Simulation summary

Formula & System & Method & Remark & Result \\
\hline
reaction Cu(P(CH3)3)(Cp)* → Cu(Cp)* + P(CH3)3* on Al-terminated θ-CuAl2(001) precovered with 16.4 H per nm² & slab area 1.83 × 10⁻¹⁴ cm² per cell & optB88-vdW//rev-vdW-DF2 & the same calculation in rev-vdW-DF2 missed its lab check on clean surfaces' barriers; the surface itself rearranges; the layer rearranges into a higher form than its reference, and a lower one may exist; may include a further rebuilding of the surface & activation barrier relative to the adsorbed reactant 0.39 eV; apparent activation barrier, referenced to the gas-phase reactant -0.57 eV; ΔΔE_TS (covered − clean, each vs. gas phase) 1.01 eV \\
surface reaction HCHO_ads → CH2_ads + O_ads on Mo(110) with 8.9 × 10¹⁴ cm⁻² of preadsorbed Cl & slab area 1.12 × 10⁻¹⁴ cm² per cell & rev-vdW-DF2 & this method missed its lab check on clean surfaces' barriers; the layer rearranges into a higher form than its reference, and a lower one may exist & activation barrier relative to the adsorbed reactant 0.52 eV; E_TS − E(separately adsorbed products) 1.91 eV; ΔΔE_TS (covered − clean, each vs. gas phase) 1.82 eV \\
reaction H2* → 2 H* on Si-terminated IrSi(011) (axes b < a < c) precovered with 15.3 Si per nm² & slab area 1.57 × 10⁻¹⁴ cm² per cell & r2SCAN+rVV10//rev-vdW-DF2 & the same calculation in rev-vdW-DF2 missed its lab check on clean surfaces' barriers; a stray imaginary mode, so a lower structure may lie near; the layer is metastable & activation barrier relative to the adsorbed reactant 0.60 eV \\
the reaction Ir(cyclo[C(CHCH3)CHCHCHCH])(cod)* → Ir(cod)* + cyclo[C(CHCH3)CHCHCHCH]* on Ir(211) & cod: 1,5-cyclooctadiene & RPBE//rev-vdW-DF2 & an adsorbate's ring lies on the surface, and has nearly left its metal & activation barrier relative to the adsorbed reactant 0.63 eV \\
surface reaction SiH3I(a) → SiH2I(a) + H(a) on the Si termination of HfSi(210) (unit cell axes b < c < a) & - & optB88-vdW//rev-vdW-DF2 & the same calculation in rev-vdW-DF2 missed its lab check; the barrier may be far too high, as the path may not begin at the reactant's lowest pose; it probably has a faster way to split & activation barrier relative to the adsorbed reactant 0.44 eV; apparent activation barrier, referenced to the gas-phase reactant -1.43 eV \\
reaction Rh(acac)(cod)* → Rh(cyclo[CH2CH2CHCHCH2CHCHCH])(acac)* + H* on Rh(211) precovered with 7.3 CO per nm² & 1.78 nm² cell, acac: acetylacetonate, cod: 1,5-cyclooctadiene & rev-vdW-DF2 & this method missed its lab check on clean surfaces' barriers & activation barrier relative to the adsorbed reactant 1.44 eV \\
CH3C(CH2)NC(CH2)NC(CH2)CH3* → CH3C(CH)NC(CH2)NC(CH2)CH3* + H* on Al/Cu-terminated η2-CuAl(001) (axes b < c < a) & - & r2SCAN+rVV10//rev-vdW-DF2 & the same calculation in rev-vdW-DF2 missed its lab check & activation barrier relative to the adsorbed reactant 1.25 eV \\
the reaction Si3H8* → SiH3SiHSiH3* + H* on Ni/Si-terminated NiSi(111) precovered with 1.9 (EtCp) per nm² & 1.54 nm² cell & rev-vdW-DF2 & this method missed its lab check on clean surfaces' barriers & activation barrier relative to the adsorbed reactant 0.03 eV; E_TS − E(separately adsorbed products) 1.34 eV; apparent activation barrier, referenced to the gas-phase reactant -0.60 eV \\
dissociation of adsorbed SiHOCH(CH3)2 into adsorbed SiOCH(CH3)2 and H on Si/Ti-terminated C54 TiSi2(131) (a < b < c setting) & - & rev-vdW-DF2 & this method missed its lab check & activation barrier relative to the adsorbed reactant 0.57 eV \\
loss of one H atom from adsorbed CH3NC(CH3)NCH2 to the surface, forming CH3NC(CH3)NCH* and H*, on Al-terminated NiAl(100) & - & RPBE//rev-vdW-DF2 & - & activation barrier relative to the adsorbed reactant 1.33 eV; apparent activation barrier, referenced to the gas-phase reactant -1.68 eV \\
decomposition of adsorbed Al(C2H5)Cl2 to adsorbed AlCl2 and adsorbed C2H5 on Al/Ru-terminated RuAl(110) & - & r2SCAN+rVV10//rev-vdW-DF2 & the same calculation in rev-vdW-DF2 missed its lab check; the slab's lower magnetic state isn't used & activation barrier relative to the adsorbed reactant 0.43 eV; apparent activation barrier, referenced to the gas-phase reactant -2.26 eV \\
dissociation of adsorbed CH3CH(CH2)N into adsorbed CH3CH(CH)N and H on the Co/Si-terminated CoSi2(110) surface & - & rev-vdW-DF2 & this method missed its lab check & activation barrier relative to the adsorbed reactant 0.44 eV \\
SiHCH3* dissociation into CH3* + SiH* on ScSi(010) with a mixed Sc/Si termination (c < a < b) & - & r2SCAN+rVV10//rev-vdW-DF2 & the same calculation in rev-vdW-DF2 missed its lab check & activation barrier relative to the adsorbed reactant 0.55 eV \\
the reaction CH2CH* → CH2* + CH* on Si/Ti-terminated Ti5Si3(0001) & - & rev-vdW-DF2 & this method missed its lab check; the program warned about an electronic state & activation barrier relative to the adsorbed reactant 1.04 eV \\
reaction Ru(C2H5)Cp(CO)2* → Ru(C2H5)Cp(CO)* + CO* on Ru(0001) precovered with 7.5 NH per nm² & slab area 1.59 × 10⁻¹⁴ cm² per cell & RPBE//rev-vdW-DF2 & the layer has a lower arrangement that the search missed; the reactant is unbound in this method, so this means little & activation barrier relative to the adsorbed reactant 0.36 eV \\
SiHCl3* → SiCl3* + H* over Si-terminated TaSi2(10-12) in the presence of 7.9 CH3O per nm² & slab area 1.53 × 10⁻¹⁴ cm² per cell & optB88-vdW//rev-vdW-DF2 & the same calculation in rev-vdW-DF2 missed its lab check on clean surfaces' barriers; the surface itself rearranges; the layer rearranges into a lower form than its reference; an adsorbed state may be short-lived; the layer has a lower arrangement that the search missed; counts from the reactant's rearranged layer; the search may have missed a lower arrangement of the layer; may include a further rebuilding of the surface; the barrier may be too low, as DFT didn't follow the whole path & activation barrier relative to the adsorbed reactant 0.56 eV \\
the reaction WCl5* → WCl4* + Cl* on Si-terminated tetragonal WSi2(112) precovered with 5.6 I per nm² & 1.24 nm² cell & r2SCAN+rVV10//rev-vdW-DF2 & the same calculation in rev-vdW-DF2 missed its lab check on clean surfaces' barriers; the surface itself rearranges; the layer rearranges into a higher form than its reference, and a lower one may exist; the layer has a lower arrangement that the search missed; may include a further rebuilding of the surface & activation barrier relative to the adsorbed reactant 0.28 eV \\
the reaction SiH3N(CH3)2* → SiH2N(CH3)2* + H* on Ni-terminated δ-Ni2Si(100) (axes b < a < c) precovered with 2.9 PF3 per nm² & 1.05 nm² cell & optB88-vdW//rev-vdW-DF2 & the same calculation in rev-vdW-DF2 missed its lab check on clean surfaces' barriers; the layer rearranges into a higher form than its reference, and a lower one may exist; an adsorbed state may be short-lived; it may split as it lands & activation barrier relative to the adsorbed reactant 0.14 eV \\
Mo(NH3)(CO)4* → Mo(NH2)(CO)4* + H* on the Mo/N-terminated β-Mo2N(001) surface & - & r2SCAN+rVV10//rev-vdW-DF2 & the same calculation in rev-vdW-DF2 missed its lab check & activation barrier relative to the adsorbed reactant 1.21 eV \\
reaction Ni(CH2CHCH2)(Cp)* → Ni(cyclo[CCHCHCHCH])(CH2CHCH2)* + H* on Al-terminated Ni2Al3(10-11) & - & RPBE//rev-vdW-DF2 & the path may rise further; only an estimate, as no saddle converged & activation barrier relative to the adsorbed reactant 0.24 eV; apparent activation barrier, referenced to the gas-phase reactant -0.14 eV \\
SiH2I2(a) → SiH2I(a) + I(a) on Si-terminated Mo3Si(110) predosed to a coverage of 7.4 Br atoms/nm² & slab area 1.35 × 10⁻¹⁴ cm² per cell & rev-vdW-DF2 & this method missed its lab check on clean surfaces' barriers; the layer rearranges into a higher form than its reference, and a lower one may exist & activation barrier relative to the adsorbed reactant 1.61 eV; E_TS − E(separately adsorbed products) 0.62 eV \\
elementary step MoO2Br2* → MoOBr2* + O* on the Si termination of tetragonal MoSi2(112) at 7.3 nm⁻² H precoverage & slab area 1.24 × 10⁻¹⁴ cm² per cell & r2SCAN+rVV10//rev-vdW-DF2 & the same calculation in rev-vdW-DF2 missed its lab check on clean surfaces' barriers; the surface itself rearranges; the layer rearranges into a higher form than its reference, and a lower one may exist & activation barrier relative to the adsorbed reactant 0.77 eV; apparent activation barrier, referenced to the gas-phase reactant -2.63 eV; ΔΔE_TS (covered − clean, each vs. gas phase) 0.69 eV \\
the reaction Zr(cyclo[C(CH2)CHCHCHCH])* → Zr* + cyclo[C(CH2)CHCHCHCH]* on Si-terminated ZrSi2(021) (axes c < a < b) & - & rev-vdW-DF2 & this method missed its lab check; a much lower path may exist & activation barrier relative to the adsorbed reactant 2.40 eV \\
the reaction Si3H8* → SiH3SiH2* + SiH3* on Co/Si-terminated CoSi(100) precovered with 3.2 Me-amd per nm² & 1.56 nm² cell, Me-amd: N,N'-dimethylacetamidinate & RPBE//rev-vdW-DF2 & it may split as it lands; the layer has a lower arrangement that the search missed; the barrier may be far too high, as the path may not begin at the reactant's lowest pose; the barrier may be too low, as DFT didn't follow the whole path; the reactant is unbound in this method, so this means little & activation barrier relative to the adsorbed reactant 3.33 eV \\